First-principles data

| Compound | Space group | System | Theory | Remark | Result | observed |
|---|---|---|---|---|---|---|
| cinnabar-type cadmium telluride(10-10) slab | - | 5.2 Å thick layer | DFT-PBEsol | - | ionization energy 5.36 eV | CdTe (F-43m): ionisation energy 5.7 eV |
| AuCu3-type Sn3Y | Pm-3m, #221 | - | DFT-PBEsol | - | density of states within about 0.4 eV of the Fermi level 0.489 states/eV per atom | - |
| tantalum carbide | - | (001)-cut slab, approx. thickness 9 Å, Zr instead of the outermost Ta | DFT-PBE | - | density of states within about 0.2 eV of the Fermi level 0.241 states/eV per atom | - |
| SiGe5N8 | Pm | Al substituting for Ge (site 3 of 5), 1 in 10 | DFT-r2SCAN | doubtful: it includes the strain energy of another functional's geometry | substitution energy -1.39 eV | - |
| SnGe4Si | P3m1 | In substituting for Sn, 1 in 4 | DFT-PBE | doubtful: it includes the strain energy of another functional's geometry | substitution energy 0.23 eV | - |
| ordered In0.5Al0.5As0.5Sb0.25P0.25 | Pm, #6 | - | DFT-PBE | - | formation energy -0.29 eV/atom | - |
| FeB-type hafnium monosilicide(100) slab | - | 10.3 Å thick layer | DFT-PBE | - | work function 2.80 eV | - |
| tetragonal YC2 | I4/mmm | (100) surface, 5.4 Å film | DFT-r2SCAN | - | mean distance to the nearest neighbour 1.685 Å; distance between the film's outermost nuclei 3.848 Å; shortest distance between two atoms 1.268 Å | - |
| magnesium sulfate | Cmcm, #63 | neutral Mg antisite on the S site, 36 atoms/cell | DFT-r2SCAN | - | mean outward shift of the defect site's first shell of neighbours 0.413 Å; largest shift of a host atom 0.491 Å | - |
| Cd3SSe2 | Immm, #71 | - | DFT-r2SCAN | - | lattice constant a 3.968 Å; lattice constant b 5.619 Å; lattice constant c 11.91 Å; density 6.592 g/cm³; mean distance to the nearest neighbour 2.776 Å; shortest distance between two atoms 2.741 Å | - |
| tin lead silicide Sn2PbSi | R3m, #160 | (11-20) facet, 6.7 Å thick layer | DFT-PBEsol | - | density of states within about 0.2 eV of the Fermi level 0.530 states/eV per atom | - |
| TaSiAs | P4/nmm | (100) surface, 7.0 Å film | DFT-PBEsol | - | density of states within about 0.2 eV of the Fermi level 0.636 states/eV per atom | - |
| ordered CdSe0.5Te0.5 | R3m, #160 | neutral vacancy on the Se sublattice, 28 atoms/cell | DFT-PBEsol | - | computed widest gap near the Fermi level 0.896 eV; computed gap between filled and empty levels 0.896 eV | - |
| Sc2CSe | R3m, #160 | neutral vacancy on the C sublattice, vs. pure elements, 28 atoms/cell | DFT-PBE | - | formation energy 0.52 eV | - |
| ordered Sc0.75In0.25N(100) slab | I4/mmm, #139 | 9.0 Å thick layer | DFT-r2SCAN | - | mean distance to the nearest neighbour 2.210 Å; distance between the film's outermost nuclei 6.941 Å; shortest distance between two atoms 2.182 Å | - |
| calcium sulfate(110) slab | F-43m, #216 | 9.0 Å thick layer | DFT-PBE | - | ionization energy 6.62 eV | - |